Task: estimate the DD-PBE0 on HSE06 geometries result for a P_N-Be_Ga pair in GaN (charge 0, spin 1/2, about Cs symmetry, nucleus: Ga with 4 N at 1.94 to 1.95 Å, 4.77 Å from the atom with the most spin, mean of 2 alike).
Answer: ⁶⁹Ga quadrupolar coupling constant CQ 3.19 MHz and integrated spin magnetization in the atom's Voronoi volume 0.008 electrons

Task: estimate the HSE06 ΔSCF on r²SCAN geometries result for a V_S-Al_Zn pair in zincblende ZnS in F-43m (charge -1, atom: S with 1 Al at 2.32 Å and 3 Zn at 2.33 to 2.38 Å, 2.3 Å from the defect) (remark: such values missed their lab check, which had only other elements).
Answer: S 2p core-level shift relative to the perfect crystal -0.25 eV

Q: What does LAK on r²SCAN geometries give for a Ga atom (bonded to 4 O; to 5 O without the defect; 2.04 Å from the defect) at an O vacancy holding two H (charge +2; as one H on metal and a hydroxyl; the missing O was bonded to 3 Ga; nearest metals Ga at 1.9 Å, Ga at 2.0 Å, Ga at 2.1 Å, Zn at 3.0 Å and Ga at 3.1 Å) in amorphous oxide of Ga and Zn in the atomic ratio 5:1 (remark: such values missed their lab check; a learned potential made the glass)?
A: The NQCC C_Q for Ga-71 is -21.7 MHz.

Q: What does TASK on r²SCAN geometries give for W-doped cubic SrTiO₃ (Pm-3m) with 3.7% of the Ti sites substituted (6.2×10²⁰ cm⁻³) (without spin-orbit coupling, periodic arrangement of neutral dopant atoms, undoped bulk r2SCAN cell dimensions) (remark: not checked against measurements)?
A: The energy shift on doping of the lowest component of the split conduction band minimum is -0.040 eV, the spectral weight of the lowest level of the split conduction band edge is 67 %, the ΔEC on doping, 2nd-lowest sublevel of the split edge is 0.109 eV and the spectral weight of the second-lowest level formed by splitting of the conduction band edge Ec is 32 %.

Q: What does r²SCAN ΔSCF give for a Ga atom (neighbours O at 1.95, 1.95, 1.97, 1.97 and 2.08 Å; H at 1.74 Å; nearest metal In at 2.78 Å; 1.74 Å from the defect) at an O vacancy holding one H (charge -1; as H on metal; the missing O was bonded to 2 In and 1 Ga; nearest metals Ga at 1.8 Å, In at 2.0 Å, In at 2.4 Å, In at 3.4 Å and In at 3.5 Å) in amorphous oxide of In and Ga in the atomic ratio 2:1 (remark: not checked against measurements; a learned potential made the glass; it may ionize in a larger cell; metals trap two of the electrons, and in HSE06 such forms are almost never as stable as charge +1; includes a lasting rearrangement of the glass; without the cell's charged background, about 0.2 eV higher per unit of positive charge)?
A: The Ga 2p BE shift vs. mean Ga BE of the defect-free film is -0.30 eV.

Q: What does r²SCAN give for Zn diffusion along the Σ3 (112)[1-10] symmetric tilt grain boundary in fcc Rh (remark: this method missed its lab check)?
A: The migration barrier of the Zn_Rh–V_Rh complex in the [1-10] direction is 0.98 eV, the migration barrier of the Zn_Rh–V_Rh complex in the [11-1] direction is 0.99 eV and the zinc interstitial or interstitialcy migration barrier in the [1-10] direction is 0.94 eV.

Q: What does HSE06 ΔSCF give for an N atom (bonded to 3 Si at 1.66 to 1.76 Å; 5.3 Å from the defect's centre; 5.4 Å into the amorphous Si3N4 from the interface at the metal face (0001) of Al0.25Ga0.75N) at an N vacancy (charge 0; spin moment 1 μB; 3.7 Å into the amorphous Si3N4 from the interface at the N face (000-1) of Al0.25Ga0.75N) in a stack of Si₃N₄ on polar-face Al₀.₂₅Ga₀.₇₅N (remark: atoms' shifts narrowly missed their lab check; one small model of the interface; the mean of any spin-split line; the carrier is trapped on other atoms nearby; includes this model's interface dipole)?
A: The N 1s CLS vs. the mean BE in the defect-free Al₀.₂₅Ga₀.₇₅N interior is 0.49 eV.

Task: estimate the r²SCAN+rVV10 on rescaled r²SCAN geometries result for the bound vacancy–boron pair in cubic Au in Fm-3m (boron with 5 Au in its first coordination shell) (remark: not checked against measurements).
Answer: vacancy trapping energy of interstitial boron neglecting zero-point energy (positive when trapping is favorable) 0.18 eV and B–vacancy binding energy (relative to interstitial B, positive for attraction, with r2SCAN ZPE correction) 0.17 eV